First-principles data

We ran hybrid DFT (HSE06) on C12H13NOS in P21 and found that its calculated bandgap energy is 3.83 eV. When Ir3Mn in I4/mmm is calculated with DFT (r2SCAN), the magnitude of the Mn spin magnetic moment with spin-orbit coupling is 3.51 μB. We ran DFT (r2SCAN) on AgCu3Ba4 in Pmm2 and found that its absorption cross section per unit volume of a small sphere in water from 400 to 700 nm is 34 μm²/μm³ and its absorption cross section per unit volume of a small sphere in water from 700 to 1350 nm is 7.5 μm²/μm³. We ran DFT (r2SCAN) on Ba2Zn4Ga3Si in P-4m2 and found that its intraband plasma frequency is 4.51 eV, its root-mean-square Fermi velocity is 6.13 ×10⁵ m/s, its electrical resistivity times electron MFP is 15.7 ×10⁻¹⁶ Ω m², its smallest intraband plasma frequency is 3.19 eV, its ωp,max is 5.04 eV and its ρ0λ along the best axis is 12.6 ×10⁻¹⁶ Ω m². When MnTlNaCl4 in P2_1/m is calculated with hybrid DFT (HSE06), the calculated direct gap Eg^dir is 5.05 eV and the calculated band gap with SOC is 4.55 eV. We ran DFT (r2SCAN) on ScBaAsH2 in Cmcm and found that its CBM effective mass is 0.11 m0. We ran r2SCAN+rVV10 on ZnSrSbI in R-3m and found that its Zn quadrupolar coupling magnitude is 2.14 MHz, its highest ν_NQR(Zn) is 0.641 MHz, its Sb-site Vzz is -7.70 ×10²¹ V/m², its Sb-site field-gradient asymmetry parameter is 0.00, its Sb quadrupolar coupling magnitude is 101 MHz and its highest ν_NQR(Sb) is 30.3 MHz. When ScGa2Al3 in C2/c is calculated with DFT (r2SCAN), the number of 3p electrons per aluminum atom in filled states is 2.0 and the occupied Al 3p band center relative to the Fermi level is -4.15 eV. We ran r2SCAN+U+rVV10 on Mn2PbCsCl8 in P-3 and found that its me* in the ab plane is 1.5 m0 and its electron m* (∥ c) is 1.1 m0. We ran r2SCAN+U on NiTi3Sb2(PO4)6 in R3 and found that its linear pressure coefficient of Eg is -13.0 meV/GPa, its calculated V(dE_g/dV) is 0.54 eV, its calculated logarithmic volume derivative of the minimum direct bandgap is 0.47 eV, its log-log slope of magnetic moment versus volume is 0.01 and its incompressibility K is 41.7 GPa. We ran r2SCAN+rVV10 on CdAgCsCl4 in P2_1/m and found that its hull distance is 82 meV per atom, its E_coh per atom is 2.95 eV per atom and its ρ is 4.03 g/cm^3. We ran DFT (r2SCAN) on Rh7Zr3Si4 in C2/m and found that its ε1 at 633 nm is 3.9 and its imaginary permittivity ε″ at 633 nm is 25. When RhFe2 in Cmmm is calculated with DFT (r2SCAN), the Fe-3d N(EF) per eV per Fe atom is 0.20 and the Rh-4d N(EF) per eV per Rh atom is 0.11. We ran r2SCAN+rVV10 on Tb2PrK3Te6 in C2/m and found that its formation energy from the elements is -1.67 eV per atom. We ran r2SCAN shifted to the HSE06 gap on NaGdSe2O8 in P-1 and found that its refractive index n at 22° from [010] (λ = 589 nm) is 1.75, its refractive index at 589 nm at 40° to the c axis is 1.75 and its refractive index for 589 nm light polarised at an angle of 18° to the a-axis is 1.81. When silver tetrachloropalladate in Cmce is calculated with DFT (r2SCAN), the shortest Pd–Cl bond length is 2.32 Å and the shortest Ag–Cl bond length is 2.63 Å. We ran r2SCAN+U on Cu3AgF9 in P2_1 and found that its formation energy from the elements is -1.62 eV per atom. When W5Li7O16 in P1 is calculated with r2SCAN+U, the hull distance is 57 meV per atom and the ρ is 6.94 g/cm^3. We ran DFT (r2SCAN) on Pd5SbP in P4/mmm and found that its lightness (L*) is 78, its a* is -1, its b* value is 2 and its C*ab is 3. We ran r2SCAN+U on CeNaFr2F6 in Fm-3m and found that its hull distance is 0.0 meV per atom and its ρ is 5.96 g/cm^3. We ran r2SCAN+rVV10 on K2CePa2Se6 in C2/m and found that its magnitude of the Ce spin magnetic moment with spin-orbit coupling is 1.10 μB, its magnitude of the Pa spin magnetic moment with spin-orbit coupling is 1.09 μB and its total spin moment M_spin with spin–orbit coupling (SOC) is 3.83 μB per formula unit. We ran r2SCAN+rVV10 on Ag2RhBa8 in C2/m and found that its cell volume per atom is 49.5 A^3/atom. When K2CaThTe4 in P2/m is calculated with r2SCAN+rVV10, the shortest Th–Te bond length is 3.11 Å, the shortest Ca–Te bond length is 3.19 Å and the shortest K–Te bond length is 3.46 Å. We ran DFT (r2SCAN) on Sn3AuAs2 in Immm and found that its ρλ product along the least favorable axis is 13.9 ×10⁻¹⁶ Ω m².